Simulation summary

Crystal, Space group, Case, Functional, Remark, Result
β-Si3N4, P63/m, "P–P defect pair (P_Si–P_Si), charge -1, spin 1/2, about C1 symmetry, nucleus: P with 2 N at 1.73 to 1.76 Å, part of the defect and with the most spin", HSE06, this charge is never the stable one, Voronoi atomic spin population ρ 0.577 electrons; s-orbital spin population in the atom's PAW sphere 0.022 electrons; p-orbital spin population in the atom's PAW sphere 0.355 electrons; Nd↑ − Nd↓ in the atom's PAW sphere 0.012 electrons
Si, -, "S–vacancy pair (V_Si–S_Si), charge -1, spin 1/2, about Cs symmetry, nucleus: Si with 4 Si at 2.36 to 2.37 Å, 4.06 Å from the atom with the most spin, mean of 2 alike", r2SCAN on HSE06 geometries, sensitive to the k-mesh, Voronoi atomic spin population ρ 0.018 electrons
3C-SiC, F-43m, "O at the C position (O_C), 3C polytype, charge +1, spin 1/2, about Td symmetry, nucleus: Si with 4 C at 1.88 to 1.92 Å, 2.99 Å from the atom with the most spin, mean of 12 alike", PBEsol on HSE06 geometries, the cell is far too small for this state, Voronoi atomic spin population ρ 0.009 electrons
monoclinic HfO2, P21/c, "interstitial N, charge +2, spin 1/2, about C1 symmetry, nucleus: Hf with 7 O at 2.03 to 2.26 Å and 1 N at 2.93 Å, 2.93 Å from the atom with the most spin", PBEsol on HSE06 geometries, -, Voronoi atomic spin population ρ 0.010 electrons
zincblende SiGe, -, "Ge vacancy (V_Ge), an ordered alloy, charge -3, spin 1/2, about C2v symmetry, nucleus: Ge with 4 Si at 2.40 to 2.47 Å, 2.47 Å from the atom with the most spin, mean of 4 alike", DD-PBE0 on HSE06 geometries, "a lower, rearranged state exists; the state is in doubt", Voronoi atomic spin population ρ 0.013 electrons
InGaZnO4, P2/m, "Au on Ga's site, Ga and Zn ordered in rows, charge +1, spin 1/2, about Cs symmetry, nucleus: In with 6 O at 2.13 to 2.23 Å, 4.85 Å from the atom with the most spin, mean of 2 alike", HSE06, -, Voronoi atomic spin population ρ 0.000 electrons
HfZrO4, Pc, "La at the Hf position (La_Hf), polar orthorhombic phase, Hf and Zr in alternate (001) planes, charge 0, spin 1/2, about C1 symmetry, nucleus: La with 8 O at 2.22 to 3.03 Å, part of the defect, 4.7 Å from the atom with the most spin", DD-PBE0 on HSE06 geometries, "a lower, rearranged state exists; the defect's images may have set the spin's place", Voronoi atomic spin population ρ 0.010 electrons
alpha-quartz SiO2, P3221, "H–Hf defect pair (H_i–Hf_Si), charge 0, spin 1/2, about C1 symmetry, nucleus: Si with 4 O at 1.60 to 1.62 Å, 3.7 Å from the atom with the most spin", PBEsol on HSE06 geometries, this charge is never the stable one, Voronoi atomic spin population ρ 0.004 electrons